First-principles data

Q: What does r²SCAN+rVV10 give for a surface Al atom (bonded to F and 4 O, and to Cl of the adsorbate; 1.8 Å below the adsorbate-free surface's top heavy atom) beside intact adsorbed HCl on amorphous Al2O3 with 7.2 F per nm² (coverage 0.90 per nm²) (remark: one small patch, and a learned potential made the glass; the surface is metastable, as it has a lower form; a bond of the surface opens)?
A: The bond distance R(Al–F) is 1.81 angstrom, the shortest Al–O bond length is 1.83 angstrom, the Al-O bond length (max) is 2.09 angstrom and the r(Al_surf–Cl_ads) is 2.48 angstrom.